Calculated properties

formula; space group; functional; sizes of spin moments (with spin-orbit coupling, Ag) [μB]; sizes of spin moments (with spin-orbit coupling, Mn) [μB]; net spin moment (with spin-orbit coupling) [μB per formula unit]
monoclinic Tl₂AgMnBr₆; C2/m; r²SCAN+U+rVV10; 0.18; 4.28; 4.01